First-principles data

With ωB97X-D3(BJ), we obtain for the insertion WBr₅(g) + SiF₂(g) → W(SiBrF₂)Br₄(g) (remark: an atom bridges the metal and another atom in the product) a Hirshfeld atomic charge q(W) in the product of 0.26 e and a Hirshfeld atomic charge q(Si) in the product of 0.37 e.